Ba2PbCaSe3S in P1, No. 1 by PET-MAD-S 1.6 (machine-learned potential) → Voigt–Reuss–Hill shear modulus 27.42 GPa, Young's modulus (Voigt–Reuss–Hill average) 68.63 GPa, max. Γ phonon freq. (computed cell) 198.9 cm⁻¹, Hill-averaged Poisson ratio 0.251, polycrystalline longitudinal sound velocity 3.957 km/s, aggregate shear-wave velocity VS 2.280 km/s